{"compound": "(Si2O)≡Si• + S near the interface of HfO2/SiO2 on Si(001)", "system": "interface 1 (SiO2 on the upper Si(001) face), 0.6 Å into the Si", "method": "HSE", "remark": "one site in one model; one charge is only metastable; a lower structure may be missing; the passivant also bonds to other atoms; a nearby site is lower; a lower state of another sort isn't counted; its rebonding leaves an atom further out short of a bond; this method missed its lab check", "transition level above valence band of Si (+1/0) [eV]": -0.31}
{"compound": "B on Si's site with added H near the interface of SiO2 on Si(001) (model 3)", "system": "3.5 Å into the Si from interface 1", "method": "TASK", "remark": "one site in one model; one charge is only metastable; its depth differs with its charge; the same calculation in HSE06 missed its lab check", "transition level above valence band of Si (-1/-2) [eV]": 1.39}
{"compound": "interstitial H near the Si(001)/Si2N2O interface", "system": "z = 4.5 Å into a-Si2N2O (z = 0 at interface 2), nearest bonded atoms 1 N at q = +1 and 1 N at q = -1", "method": "r²SCAN", "remark": "one site in one model; one charge is only metastable; its depth differs with its charge; the same calculation in HSE06 missed its lab check", "transition level above valence band of Si (+1/0) [eV]": 3.58}